Simulation summary

Compound; Symmetry; measured; Functional; Result
KLa(CO3)2; #148; -; r2SCAN+rVV10; "calculated density 3.30 g/cm³; crystal binding energy relative to isolated atoms 6.06 eV per atom"
BaSiP2; #122; -; r2SCAN+rVV10; "calculated density 3.87 g/cm³; crystal binding energy relative to isolated atoms 4.39 eV per atom"
Sr2PtSe; #225; -; r2SCAN+rVV10; "calculated density 7.28 g/cm³; energy above the lowest-energy combination of other phases 244 meV per atom; crystal binding energy relative to isolated atoms 4.55 eV per atom"
α-AgSbS2; C2/c; density = 5.25 g/cm³ (miargyrite); r2SCAN+rVV10; "calculated density 5.25 g/cm³; energy above the lowest-energy combination of other phases -4 meV per atom; crystal binding energy relative to isolated atoms 3.29 eV per atom"